Computed values

Formula & Space group & System & Method & Remark & Result & experiment \\
\hline
θ-Al2Cu & I4/mcm & (100) surface, 6.1 Å film & DFT-PBEsol & doubtful: it includes the strain energy of another functional's geometry & surface energy 1.47 J/m2 & - \\
LaSi2NbO8 & I-4m2 & - & MACE-MPA-0 (machine-learned potential) & - & energy of formation -2.92 eV/atom & - \\
ThSb$_2$ (thorium diantimonide) & No. 129 & (100) surface plane, slab thickness = 10.9 Å & DFT-PBEsol & - & density of states within about 0.2 eV of the Fermi level 0.538 states/eV per atom & - \\
hexagonal niobium diboride & - & C$_{B}$, +1.2% equibiaxial strain parallel to (0001), C doping level 25% & AM05 & - & density of states within about 0.4 eV of the Fermi level 0.401 states/eV per atom & - \\
AsGa$_5$InP$_3$Sb$_2$ & No. 6 & - & PET-OMat-S (machine-learned potential) & - & shear modulus (Hill average) 35.63 GPa; Young's modulus (Hill average) 88.46 GPa; highest zone-centre vibration of the computed cell 340.9 cm⁻¹; energy of mixing from InGa5P3As3 and InGa5P3Sb3 in the Pm structure 2.269 meV/atom & - \\
VN (vanadium nitride) & No. 216 & - & DFT-PBEsol & - & calculated band gap 0.00 eV & VN (NaCl type, Fm-3m): band gap = 0 eV (a metal, no gap) \\
rock-salt niobium carbide (001) & - & slab thickness = 8.9 Å & DFT-PBE & - & work function 3.56 eV & NbC (Fm-3m): work function = 3.8 eV \\
HfN$_3$Zr$_2$ & No. 164 & V$_{N}^{0}$ (next to 3 Hf and 3 Zr), 24-atom supercell, elemental reference states & DFT-PBE & doubtful: it includes the strain energy of another functional's geometry & defect formation energy 3.38 eV & - \\
S$_3$SeSnTi & No. 156 & - & PBE0 & - & calculated widest gap near the Fermi level 1.273 eV; calculated gap between filled and empty levels 1.273 eV & - \\
HfO$_8$Ti$_2$W & No. 35 & Mo$_{Ti}$ (site 2 of 2), site fraction 1/4 & DFT-PBE & doubtful & net spin moment of the cell 2.245 μB; largest spin moment on one atom 0.604 μB & - \\
LiBiO$_3$ (lithium bismuthate) & No. 167 & (11$\bar{2}$0) surface plane, slab thickness = 10.9 Å & DFT-PBEsol & doubtful: the gap is so narrow that the bands may be crossed or inverted & calculated band gap 0.03 eV & bulk LiBiO3 (Pccn): optical gap = 1.7 eV (diffuse reflectance) \\
InGa2Al3P6 & Cm & neutral P vacancy (site 1 of 6), 36-atom cell & PBE+D3 & doubtful: the moment doesn't fit the electron count, so bands are partly filled on this k-mesh & net spin moment of the cell 0.629 μB; largest spin moment on one atom 0.160 μB & - \\